First-principles data

Bi substituting for Y (3-fold site) in Y3InN2 [P63/mmc] (1 in 18) was studied in DFT-HSE06, where its substitution energy equals 2.64 eV.
LiCuAg$_{2}$Cl$_{4}$ [I$\bar{4}$2m] was studied in DFT-PBEsol, where its V/N equals 22.3 Å^3/atom.
Within DFT-r2SCAN, a neutral boron interstitial defect ($\mathrm{B_{i}}$) in La$_{2}$Pd$_{4}$GaAs$_{3}$ [P$\bar{4}$m2] (30-site supercell) is found to have an electronic density of states near the Fermi level (within about 0.4 eV) of 0.402 states/eV per atom.
Lead on the tin site ($\mathrm{Pb_{Sn}}$) (next to 4 S and 2 Se) in a sheet of HfSn$_{2}$S$_{3}$Se$_{3}$ (Pb doping level: 10%) was studied in HISS, where its VBM depth below vacuum equals 7.01 eV.
Within MACE-MPA-0 (machine-learned potential), zinc on the aluminum site ($\mathrm{Zn_{Al}}$) in ZrAgAl [P6$_{3}$/mmc] (1 out of 12) is found to have a substitution energy of 0.37 eV.
Indium on the silicon site ($\mathrm{In_{Si}}$) (site 8 of 8) in Hf$_{3}$W$_{2}$Ti$_{3}$Si$_{8}$ [Pm] (1 out of 16) was studied in vdW-DF2 (remark: doubtful: the cells may differ in a second way, such as a distortion that only some of them made, so their differences needn't come from the stated change), where its electronic density of states near the Fermi level (within about 0.4 eV) equals 0.494 states/eV per atom.
Within r2SCAN+rVV10, a neutral iridium monovacancy ($\mathrm{V_{Ir}}$) in Sc$_{2}$IrCu [P4/mmm] (32-atom simulation cell, with respect to the elemental phases) is found to have an energy of formation of 2.69 eV.
Within DFT-HSE06, U2N2Te [I4/mmm] (remark: doubtful: it includes the strain energy of another functional's geometry) is found to have a formation energy from the elements of -1.79 eV/atom.
Within DFT-PBEsol, Ta$_{4}$Cr$_{3}$WN$_{4}$ [I4mm] is found to have a V/N of 11.2 Å^3/atom.
Na2Ge2BiSbTe6 [Cm] was studied in DFT-r2SCAN, where its harmonic mean of the directional hole effective masses equals 0.515 m_e.
Within DFT (LDA), antimony on the arsenic site ($\mathrm{Sb_{As}}$) in Sc$_{2}$PAs [P4/mmm] (1 out of 8) is found to have an electronic density of states near the Fermi level (within about 0.4 eV) of 0.159 states/eV per atom.
A neutral selenium monovacancy ($\mathrm{V_{Se}}$) (site 3 of 3) in HfPt$_{4}$S$_{4}$Se$_{6}$ [C2/m] (30-atom simulation cell, with respect to the elemental phases) was studied in r2SCAN+D3(BJ)-ATM+SOC (remark: doubtful: it includes the strain energy of another functional's geometry), where its energy of formation equals 2.18 eV.
Within r2SCAN+D4, a neutral arsenic monovacancy ($\mathrm{V_{As}}$) in InGa$_{3}$P$_{3}$As [Amm2] (32-atom simulation cell, with respect to the elemental phases) is found to have an energy of formation of 3.91 eV.
AgZnPS$_{3}$O [P1] was studied in DFT (LDA) (remark: doubtful: it includes the strain energy of another functional's geometry), where its formation energy from the elements equals -0.77 eV/atom.
MnCo$_{2}$Pb [Fm$\bar{3}$m] was studied in PBEsol+DMFT, where its maximum long-time d-shell magnetic moment in the paramagnetic phase equals 3.602 μB and its largest unscreened (instantaneous) d-shell local moment equals 3.741 μB.
Ti5MoCu2 [I4/mmm] was studied in DFT (LDA) (remark: doubtful: it includes the strain energy of another functional's geometry), where its formation energy from the elements equals -0.07 eV/atom.